{"formula": "ZrIrAgIn", "sg": "No. 216", "xc": "MACE-MPA-0 (machine-learned potential)", "remark": "without LO-TO splitting", "maximum zone-center phonon frequency (no LO-TO splitting) [1/cm]": 155}
{"formula": "Nb3Sc2Zn", "sg": "P4/mmm", "case": "on the lattice of Zr3Sc2Zn", "xc": "r2SCAN", "remark": "without LO-TO splitting", "maximum zone-center phonon frequency (no LO-TO splitting) [1/cm]": 171}